Computed values

According to HSE06-D3(BJ)//r2SCAN+rVV10, the ligand transfer O* + MoF6 → O-MoF5* + F*, which hands F to a top Hf atom (originally bonded to 6 O) on bare (1̄11) surface of monoclinic HfO₂ (1.31 nm² cell) (remark: not checked against measurements; a halogen has also taken the site of a surface O) has a reaction energy from the separated reactants to the product, at the best site found of -3.91 eV. According to DFT (r2SCAN), a Zn atom (bonded to 4 O; 3.25 Å from the defect) at an O vacancy holding one H (charge -1; as H on metal; the missing O was bonded to 1 In and 3 Zn; nearest metals In at 1.5 Å, Zn at 1.8 Å, Zn at 1.9 Å, Zn at 2.2 Å and In at 3.3 Å) in In-Zn-O in the amorphous phase (In:Zn at. ratio 1:3) (remark: not checked against measurements; a learned potential made the glass; it may ionize in a larger cell; metals trap two of the electrons, and in HSE06 such forms are almost never as stable as charge +1; without the cell's charged background, about 0.2 eV higher per unit of positive charge; with the core hole its sign may differ) has a Zn 1s binding energy shift in the initial-state approximation, relative to the Zn mean in the pristine film of -0.14 eV and a change in the atom's initial-state Zn 1s binding energy on introducing the defect of -0.32 eV. At the r2SCAN + T-matrix and Boltzmann transport level, interstitial Mg in C in Fd-3m (charge -2, no free-carrier scattering, 1e20 defects/cm³) (remark: this method missed its lab check on dopants that give free carriers) shows a lattice thermal conductivity (T = 300 K, boundary mean free path Λ_b = 20 nm) of 52.2 W m-1 K-1, a lattice thermal conductivity (T = 300 K, boundary mean free path Λ_b = 100 nm) of 113 W m-1 K-1 and a lattice thermal conductivity (T = 300 K, boundary mean free path Λ_b = 1000 nm) of 190 W m-1 K-1. According to rev-vdW-DF2, a cluster of 4 Mn atoms on adsorbate-free Si(100) in the p(2×2) buckled-dimer reconstruction (unreacted with the surface) (remark: the same calculation in r2SCAN+rVV10 missed its lab check; an atom lies within the surface; the heaped form may be barely stable, or a saddle; its magnetic state differs between methods; the flat form isn't level) has an energy difference between heaped or upright and flat-lying structures (former minus latter) of 0.42 eV. According to DFT-PBEsol, a (001) SrTiO₃/CaTiO₃ perovskite SL (3 and 1 cation planes in turn, stress-free, space group Pmc21, pseudocubic axes a ≤ b) (remark: the same calculation in r2SCAN+rVV10 missed its lab check; the cell is polar, so this may be a frozen ferroelectric's response; omits the quantum motion that keeps real SrTiO3 non-polar) has a soft-mode frequency ω_s in the a direction of 55 cm^-1, a soft-mode frequency ω_s in the b direction of 55 cm^-1, a soft-mode frequency along the c axis of 47 cm^-1, a relative contribution of the soft mode to the lattice dielectric constant along a of 0.13, a b-axis soft-mode contribution normalized to the b-axis ionic dielectric constant of 0.13 and a relative weight of the soft mode in the phonon part of the permittivity (E ∥ c) of 0.57. According to RPBE, diffusion of the pair of substitutional Pd and a vacancy on Ni sites along the Σ5 (310)[001] symmetric tilt grain boundary in CsCl-type NiAl (remark: not checked against measurements; a path might leave an antisite behind; a lower path may exist) has a migration energy along [13̄0] of 2.97 eV, a lowest activation energy for migration along the boundary minus that in the bulk of -0.66 eV and a migration barrier in the easiest direction minus the bulk's, plus the segregation energy of -1.35 eV. At the HSE06 ΔSCF on r2SCAN geometries level, an O atom (neighbours Ga at 1.83 Å (which has 4 O), Ga at 1.86 Å (4 O), Ga at 1.99 Å (5 O); 2.38 Å from the defect) at an O vacancy holding one H (charge +1; as H on metal; the missing O was bonded to 3 Ga; nearest metals Ga at 1.7 Å, Ga at 2.3 Å, Ga at 2.5 Å, Ga at 2.9 Å and Ga at 3.3 Å) in amorphous Ga-Zn oxide (Ga:Zn = 5:1) (remark: not checked against measurements; a learned potential made the glass; without the cell's charged background, about 0.2 eV higher per unit of positive charge) shows a ΔBE(O 1s) relative to the O mean in the defect-free film of 0.31 eV. According to r2SCAN+rVV10//rev-vdW-DF2, Ru(C6H6)(chd) adsorbed on Al/Ru-terminated RuAl(110) (chd: 1,3-cyclohexadiene) (remark: the same calculation in rev-vdW-DF2 missed its lab check; the slab's lower magnetic state isn't used) has an energy of adsorption (negative = exothermic) of -1.27 eV and a formation energy with Ru(s), CH₄(g) and H₂(g) as reference states of 14.15 eV. At the DFT (r2SCAN) level, substitutional Cl on the O site in amorphous Ga-Zn-O (Ga:Zn = 1:5) (remark: a learned potential made the glass; not checked against measurements) shows an O vacancy filling energy standard deviation across sites (½Cl₂ as the source, initial charge +2, final charge +1, Fermi energy at the CBM) of 0.71 eV. At the PBEsol ΔSCF on r2SCAN+rVV10 geometries level, an N atom (bonded to 2 C and Zr, and to Si of the surface; one of 2 alike) of intact adsorbed Zr(NMe2)4 on dried amorphous SiO2, with strained, exposed Si and 1.4 free OH per nm² (coverage 0.69 per nm²) (remark: not checked against measurements; one small patch, and a learned potential made the glass; the surface is metastable, as it has a lower form) shows a N 1s BE shift vs. N bonded to 2 C and Zr in TDMAZ vapor of 2.11 eV. According to r2SCAN+rVV10//rev-vdW-DF2, HCl adsorbed on the Si-terminated CoSi₂(111) surface pre-covered by 5.4 N nm⁻² (1.12 nm² cell) (remark: the same calculation in rev-vdW-DF2 missed its lab check on clean surfaces; the surface itself rearranges; the layer rearranges into a lower form than its reference; an adsorbed state may be short-lived; only a state on top of the layer, and a chemisorbed one may have been missed; may include a further rebuilding of the surface; the layer is metastable) has an energy of adsorption (negative = exothermic) of -0.23 eV. At the DD-r2SCAN + one-dimensional multiphonon theory with HSE06 coupling level, the La_Al-Vac_O associate in alpha-Al₂O₃ in R3̄c, no. 167 (net spin 1 μB at charge +1 and 0 μB at charge 0) (remark: other routes probably dominate; such values missed their lab check badly, and real capture can be far faster) shows an electron capture cross-section σ_n at 300 K via direct multiphonon emission, defect charge q = +1 before capture of 1.4e-23 cm². At the PBEsol ΔSCF on r2SCAN+rVV10 geometries level, a C atom (bonded to O and 2 C, and to C of the surface; one of 2 alike) of intact adsorbed acetylacetone (enol) on bare 4H-SiC(11-20) (coverage 0.93 per nm²) (remark: at best metastable, as a reacted form is lower) shows a binding energy E_b of the carbon 1s level with respect to the vacuum level of the surface without adsorbates (calibrated to one measured line) of 291.93 eV and a binding energy offset of the carbon 1s photoemission peak from the substrate's own peak of 3.83 eV. At the CCSD(T)//ωB97X-D3(BJ) level, the gas-phase protolysis Pt(CH3)(OH)(CO)2 + H2O → Pt(OH)2(CO)2 + CH4 (remark: the same calculation in ωB97M-V missed its lab check on activation energies; its basis overbinds saddles with such heavy atoms, so the barrier is probably too low) shows a ΔH‡(298 K) relative to separated reactants on the singlet surface of 212.5 kJ mol⁻¹. According to rev-vdW-DF2, the reaction SiClI3* → SiClI2* + I* on Si-terminated HfSi(210) (axes b < c < a) (remark: this method missed its lab check; it probably has a faster way to split) has a transition-state energy referenced to the vapor-phase reactant of -3.03 eV. At the r2SCAN on r2SCAN+rVV10 geometries level, a Cl atom (in Cl3Hf; bonded to Hf, and to In of the surface; one of 2 alike) of reacted HfCl4 (split into Cl3Hf (on In and O) and Cl (on In)) on C-type (bixbyite) In₂O₃(111) without adsorbates (coverage 0.56 per nm²) (remark: other products may be lower) shows a ground-state q_Bader(Cl) of -0.65 e, a Bader charge of Cl with the core hole (hole charge included) of 0.05 e, an increase in the adsorbate's Bader electron population with the core hole (an overestimate of the charge transfer) of 0.25 and a spread of the Cl 2p3/2 initial-state shifts across like atoms (highest minus lowest) of 0.28 eV.